Calculated properties

We ran r2SCAN meta-GGA on Sr2RhIr3Sn4 (P-4m2) and found that its volume-normalized absorption cross section of a small nanosphere in water (400–700 nm) is 25 μm²/μm³ and its volume-normalized absorption cross section of a small nanosphere in water (700–1350 nm) is 5.2 μm²/μm³. We ran r2SCAN meta-GGA on Ir3Sc2Si5 (No. 72) and found that its volume-normalized absorption cross section of a small nanosphere in water (400–700 nm) is 12 μm²/μm³ and its volume-normalized absorption cross section of a small nanosphere in water (700–1350 nm) is 7.0 μm²/μm³. We ran r2SCAN meta-GGA on AgPtPdB (No. 160) and found that its volume-normalized absorption cross section of a small nanosphere in water (400–700 nm) is 22 μm²/μm³ and its volume-normalized absorption cross section of a small nanosphere in water (700–1350 nm) is 5.2 μm²/μm³. We ran r2SCAN meta-GGA on ordered Mg0.5Zn0.5Hf2 (No. 123) and found that its volume-normalized absorption cross section of a small nanosphere in water (400–700 nm) is 13 μm²/μm³ and its volume-normalized absorption cross section of a small nanosphere in water (700–1350 nm) is 4.3 μm²/μm³. We ran r2SCAN meta-GGA on CoThSiC (No. 129) and found that its volume-normalized absorption cross section of a small nanosphere in water (400–700 nm) is 15 μm²/μm³ and its volume-normalized absorption cross section of a small nanosphere in water (700–1350 nm) is 7.3 μm²/μm³. When In2AgBaGe (No. 44) is calculated with r2SCAN meta-GGA, the volume-normalized absorption cross section of a small nanosphere in water (400–700 nm) is 14 μm²/μm³ and the volume-normalized absorption cross section of a small nanosphere in water (700–1350 nm) is 6.2 μm²/μm³. We ran r2SCAN meta-GGA on Mn2VNb (No. 225) and found that its volume-normalized absorption cross section of a small nanosphere in water (400–700 nm) is 11 μm²/μm³ and its volume-normalized absorption cross section of a small nanosphere in water (700–1350 nm) is 5.9 μm²/μm³. We ran r2SCAN meta-GGA on Cr5Ti (No. 65) and found that its volume-normalized absorption cross section of a small nanosphere in water (400–700 nm) is 9.6 μm²/μm³ and its volume-normalized absorption cross section of a small nanosphere in water (700–1350 nm) is 3.1 μm²/μm³. When Ir5TaSc2B2 (No. 127) is calculated with r2SCAN meta-GGA, the volume-normalized absorption cross section of a small nanosphere in water (400–700 nm) is 10 μm²/μm³ and the volume-normalized absorption cross section of a small nanosphere in water (700–1350 nm) is 3.7 μm²/μm³. When GaRh5Mg2P2 (No. 127) is calculated with r2SCAN meta-GGA, the volume-normalized absorption cross section of a small nanosphere in water (400–700 nm) is 17 μm²/μm³ and the volume-normalized absorption cross section of a small nanosphere in water (700–1350 nm) is 5.9 μm²/μm³. We ran r2SCAN meta-GGA on MnPd4PtAs (P4/mmm) and found that its volume-normalized absorption cross section of a small nanosphere in water (400–700 nm) is 15 μm²/μm³ and its volume-normalized absorption cross section of a small nanosphere in water (700–1350 nm) is 4.0 μm²/μm³. When ScCu2Al2 (I4/mmm) is calculated with r2SCAN meta-GGA, the volume-normalized absorption cross section of a small nanosphere in water (400–700 nm) is 22 μm²/μm³ and the volume-normalized absorption cross section of a small nanosphere in water (700–1350 nm) is 5.4 μm²/μm³. We ran r2SCAN meta-GGA on InMgDy (No. 189) and found that its volume-normalized absorption cross section of a small nanosphere in water (400–700 nm) is 16 μm²/μm³ and its volume-normalized absorption cross section of a small nanosphere in water (700–1350 nm) is 3.4 μm²/μm³. We ran r2SCAN meta-GGA on Pt2MoTa (No. 123) and found that its volume-normalized absorption cross section of a small nanosphere in water (400–700 nm) is 10 μm²/μm³ and its volume-normalized absorption cross section of a small nanosphere in water (700–1350 nm) is 3.7 μm²/μm³. When In5CuIrLa (No. 44) is calculated with r2SCAN meta-GGA, the volume-normalized absorption cross section of a small nanosphere in water (400–700 nm) is 14 μm²/μm³ and the volume-normalized absorption cross section of a small nanosphere in water (700–1350 nm) is 4.2 μm²/μm³. We ran r2SCAN meta-GGA on ZnCoFe2N (No. 123) and found that its volume-normalized absorption cross section of a small nanosphere in water (400–700 nm) is 15 μm²/μm³ and its volume-normalized absorption cross section of a small nanosphere in water (700–1350 nm) is 6.8 μm²/μm³. When Rh3Ni3Sc2 (No. 47) is calculated with r2SCAN meta-GGA, the volume-normalized absorption cross section of a small nanosphere in water (400–700 nm) is 12 μm²/μm³ and the volume-normalized absorption cross section of a small nanosphere in water (700–1350 nm) is 4.7 μm²/μm³. When IrTiP (No. 62) is calculated with r2SCAN meta-GGA, the volume-normalized absorption cross section of a small nanosphere in water (400–700 nm) is 11 μm²/μm³ and the volume-normalized absorption cross section of a small nanosphere in water (700–1350 nm) is 2.9 μm²/μm³. We ran r2SCAN meta-GGA on VTiCu6Se8 (No. 115) and found that its volume-normalized absorption cross section of a small nanosphere in water (400–700 nm) is 8.8 μm²/μm³ and its volume-normalized absorption cross section of a small nanosphere in water (700–1350 nm) is 2.1 μm²/μm³. We ran r2SCAN meta-GGA on NbZrHf2O (No. 123) and found that its volume-normalized absorption cross section of a small nanosphere in water (400–700 nm) is 16 μm²/μm³ and its volume-normalized absorption cross section of a small nanosphere in water (700–1350 nm) is 4.2 μm²/μm³. We ran r2SCAN meta-GGA on HoLiGe (No. 189) and found that its volume-normalized absorption cross section of a small nanosphere in water (400–700 nm) is 12 μm²/μm³ and its volume-normalized absorption cross section of a small nanosphere in water (700–1350 nm) is 3.1 μm²/μm³. We ran r2SCAN meta-GGA on LaMg6Ga2 (P4/mmm) and found that its volume-normalized absorption cross section of a small nanosphere in water (400–700 nm) is 11 μm²/μm³ and its volume-normalized absorption cross section of a small nanosphere in water (700–1350 nm) is 3.3 μm²/μm³. We ran r2SCAN meta-GGA on GaPd4Sc (No. 12) and found that its volume-normalized absorption cross section of a small nanosphere in water (400–700 nm) is 17 μm²/μm³ and its volume-normalized absorption cross section of a small nanosphere in water (700–1350 nm) is 5.8 μm²/μm³. We ran r2SCAN meta-GGA on BiPt2O6 (P-31m) and found that its volume-normalized absorption cross section of a small nanosphere in water (400–700 nm) is 6.4 μm²/μm³ and its volume-normalized absorption cross section of a small nanosphere in water (700–1350 nm) is 12 μm²/μm³. When Ca2ScIn3 (Cmmm) is calculated with r2SCAN meta-GGA, the volume-normalized absorption cross section of a small nanosphere in water (400–700 nm) is 17 μm²/μm³ and the volume-normalized absorption cross section of a small nanosphere in water (700–1350 nm) is 6.3 μm²/μm³. When Al5Mg12Ba2 (No. 166) is calculated with r2SCAN meta-GGA, the volume-normalized absorption cross section of a small nanosphere in water (400–700 nm) is 10 μm²/μm³ and the volume-normalized absorption cross section of a small nanosphere in water (700–1350 nm) is 2.7 μm²/μm³. When Ni7Ti (No. 187) is calculated with r2SCAN meta-GGA, the volume-normalized absorption cross section of a small nanosphere in water (400–700 nm) is 11 μm²/μm³ and the volume-normalized absorption cross section of a small nanosphere in water (700–1350 nm) is 4.0 μm²/μm³. We ran r2SCAN meta-GGA on PdH (Fm-3m) and found that its volume-normalized absorption cross section of a small nanosphere in water (400–700 nm) is 30 μm²/μm³ and its volume-normalized absorption cross section of a small nanosphere in water (700–1350 nm) is 7.1 μm²/μm³. We ran r2SCAN meta-GGA on ordered PdSn0.5Ge0.5 (No. 11) and found that its volume-normalized absorption cross section of a small nanosphere in water (400–700 nm) is 15 μm²/μm³ and its volume-normalized absorption cross section of a small nanosphere in water (700–1350 nm) is 5.0 μm²/μm³. We ran r2SCAN meta-GGA on Y5In3 (P63/mcm) and found that its volume-normalized absorption cross section of a small nanosphere in water (400–700 nm) is 25 μm²/μm³ and its volume-normalized absorption cross section of a small nanosphere in water (700–1350 nm) is 6.2 μm²/μm³. When Sn5GaIn (No. 123) is calculated with r2SCAN meta-GGA, the volume-normalized absorption cross section of a small nanosphere in water (400–700 nm) is 4.8 μm²/μm³ and the volume-normalized absorption cross section of a small nanosphere in water (700–1350 nm) is 1.4 μm²/μm³. We ran r2SCAN meta-GGA on UCu4Au (F-43m) and found that its volume-normalized absorption cross section of a small nanosphere in water (400–700 nm) is 12 μm²/μm³ and its volume-normalized absorption cross section of a small nanosphere in water (700–1350 nm) is 7.1 μm²/μm³.